Computed values

compound & system & method & remark & result \\
\hline
surface reaction Al(C2H5)2* + TiCl4* ⟶ Al(C2H5)2Cl* + TiCl3* on the Al-terminated Al3Ti(110) slab & - & rev-vdW-DF2 & - & transition-state Ti–Cl bond length for the bond being broken 3.50 angstrom; Al-Cl separation at the saddle point for the nascent bond 2.58 angstrom; transition-state imaginary-mode wavenumber with immobile slab atoms, sign dropped 61 cm⁻¹; Q_ads^TS (Bader, net) -1.74 e; ΔZPE‡ (forward) -0.02 eV \\
La,Ta-codoped polar orthorhombic HfO2 (Pca2₁) with 6.25% La and 6.25% Ta on the cation sites & (001) film at -2% biaxial strain, one quasi-random Hf28La2Ta2O64 cell, single domain, axis 1 the long one and 3 along the polarization as counted from fluorite & r²SCAN & not checked against measurements & stiffness coefficient C44 95 GPa; stiffness coefficient C55 96 GPa; stiffness coefficient C66 143 GPa \\
M-phase (P21/c) HfO2 (-111) film with 6 layers of metal ions and vacuum on both sides & 2×1 cell, bare, doped with 1 Si for Hf per 87 Å² cell, dopants in the middle layers & LDA on r2SCAN+rVV10 geometries & not checked against measurements & ΔE_sol (reactant α-cristobalite, product m-HfO2) 2.119 eV per Si; doping-induced change in vacuum-level offset (absolute value) 0.21 eV \\
PH3 adsorbed on a free monolayer of h-BN & coverage 0.74 per nm², intact & r2SCAN+rVV10 & not checked against measurements & electronic adsorption energy ΔE_ads, exothermic negative -0.19 eV \\